First-principles data

When TiO2 (anatase, 8 f.u.) with 2 of the Ti sites occupied by Er and 1 of the O sites vacant (space group P1, fully optimized lattice, most stable atomic arrangement found) is calculated with r²SCAN+rVV10 (remark: not checked against measurements; the anatase cell is probably only metastable; the anatase cell is partly reconstructed; 4f levels left out), the fraction of O character at the top of the valence band is 0.90, the fraction of Ti character at the top of the valence band is 0.07, the Ti character of the CBM is 0.94 and the O character of the CBM is 0.05.